At the r²SCAN level, CrBr<sub>2</sub> in P4<sub>2</sub>/mnm shows a computed band gap of 0.00 eV.

At the PBEsol level, SiGeO<sub>4</sub> in I4<sub>1</sub>md ([001] axis strained by +2%, remaining dimensions unchanged) shows a computed band gap of 2.65 eV.

According to LAK, Li2HOI in Pnma has a computed band gap of 4.80 eV.

According to HSE06, BiCs<sub>3</sub> in Fm-3m (pressurized to 2 GPa) has a computed band gap of 1.12 eV. Experiment gives BiCs3 (phase not stated) at ambient pressure a band gap of 0.5 eV.

According to HSE06@PBE, SnO in Cmce has a computed band gap of 2.09 eV. Experiment gives SnO (P4/nmm) a band gap of 0.7 eV.

At the GW (G0W0 from PBE) level, rutile SnO<sub>2</sub> in P4<sub>2</sub>/mnm ((001) biaxial strain, ε = +1.5%) shows a computed band gap of 1.81 eV. When SnO2 (P42/mnm) is measured, the band gap is 3.5 eV (n-type electrode).

At the PW91 level, ZnCd<sub>2</sub>S<sub>2</sub>Se in Imm2 shows a computed band gap of 1.12 eV.

According to revTPSS, Ge<sub>2</sub>N<sub>2</sub>O in Cmc2<sub>1</sub> (+3% uniaxial deformation along [010]) has a computed band gap of 2.75 eV.

According to HSE03, ScGaInAs<sub>3</sub> in I4mm has a computed band gap of 0.00 eV.

According to PBE, Co<sub>4</sub>YLu in F-43m (AFM stacking of FM (001) layers) has a computed band gap of 0.00 eV.

According to HSE06@PBE, CuPt-ordered GaInP<sub>2</sub> has a computed band gap of 1.24 eV. When it is measured, the band gap is 1.8 eV (spontaneously ordered sample, approximate value).

At the HSE06 level, a 2D form of GaInSe<sub>2</sub> (ε<sub>biax</sub> = +2% in plane) shows a computed band gap of 2.17 eV.

At the PBE+D3(BJ) level, Pb<sub>3</sub>ZnO<sub>4</sub> in P4mm (+1% uniaxial deformation along [100]) shows a computed band gap of 1.56 eV.

At the WC level, Zr<sub>2</sub>HfPb<sub>3</sub>O<sub>9</sub> in Cmmm shows a computed band gap of 2.32 eV.

According to HSE06@PBE, LiBSiO<sub>4</sub> in I-4 has a computed band gap of 8.31 eV.

According to GLLB-SC, a 2D form of MoW<sub>2</sub>S<sub>3</sub>Se<sub>3</sub> (in-plane uniaxial ε = +2.4%, ⊥ shortest lattice translation) has a computed band gap of 2.20 eV.